{"compound": "Ca2TaIr4Si3", "space_group": "P-4m2, #115", "method": "r2SCAN", "NN Ir–Si separation [angstrom]": 2.41, "NN Ta–Ir separation [angstrom]": 2.52, "NN Ca–Si separation [angstrom]": 3.14}